Computed values

formula & space group & system & functional & result \\
\hline
alpha-Ti$_3$AlC$_2$ & - & dilute limit of Ag doping & DFT-PBEsol & Ag solution enthalpy 0.47 eV; E$_{sol}$(Ag) at the solubility limit 0.47 eV; ΔV per Ag atom 1.9 Å3 \\
V5SiC2 & I4/mcm & dilute Ag solute & DFT-r2SCAN & Ag solution enthalpy 2.61 eV; E$_{sol}$(Ag) at the solubility limit 2.61 eV; ΔV per Ag atom 6.5 Å3 \\
Ta$_4$SiC$_2$ & No. 63 & dilute limit of Ag doping & DFT-r2SCAN & Ag solution enthalpy 1.42 eV; E$_{sol}$(Ag) at the solubility limit 1.42 eV; ΔV per Ag atom 5.1 Å3 \\
FeCo$_7$ & No. 225 & dilute limit of Ag doping & DFT-r2SCAN & Ag solution enthalpy 1.59 eV; E$_{sol}$(Ag) at the solubility limit 1.59 eV; ΔV per Ag atom 5.7 Å3 \\
TiTa3C4 & Pm-3m & dilute Ag solute & DFT-r2SCAN & Ag solution enthalpy 4.63 eV; E$_{sol}$(Ag) at the solubility limit 4.63 eV; ΔV per Ag atom 4.8 Å3 \\
TaRu$_3$ & No. 221 & dilute limit of Ag doping & DFT-r2SCAN & Ag solution enthalpy 0.88 eV; E$_{sol}$(Ag) at the solubility limit 0.88 eV; ΔV per Ag atom 2.5 Å3 \\
Pd$_2$B & No. 58 & dilute limit of Ag doping & DFT-r2SCAN & Ag solution enthalpy 0.87 eV; E$_{sol}$(Ag) at the solubility limit 0.87 eV; ΔV per Ag atom 2.4 Å3; binding energy of the silver–vacancy complex 0.51 eV \\
Zr$_6$C$_5$ & No. 12 & dilute limit of Ag doping & DFT-r2SCAN & Ag solution enthalpy 3.38 eV; E$_{sol}$(Ag) at the solubility limit 3.39 eV; ΔV per Ag atom 15.7 Å3 \\
ordered Ta$_{0.5}$Nb$_{0.5}$C & No. 166 & dilute limit of Ag doping & DFT-r2SCAN & Ag solution enthalpy 4.35 eV; E$_{sol}$(Ag) at the solubility limit 4.35 eV; ΔV per Ag atom 3.4 Å3 \\
Zr$_8$N$_5$ & No. 115 & dilute limit of Ag doping & DFT-r2SCAN & Ag solution enthalpy 2.04 eV; E$_{sol}$(Ag) at the solubility limit 2.11 eV; ΔV per Ag atom 0.0 Å3 \\
B27 TiSi & - & dilute limit of Ag doping & DFT-r2SCAN & Ag solution enthalpy 2.00 eV; E$_{sol}$(Ag) at the solubility limit 2.00 eV; ΔV per Ag atom 8.2 Å3 \\
Mo$_3$N$_2$ & No. 166 & dilute limit of Ag doping & DFT-r2SCAN & Ag solution enthalpy 2.26 eV; E$_{sol}$(Ag) at the solubility limit 2.26 eV; ΔV per Ag atom 1.7 Å3 \\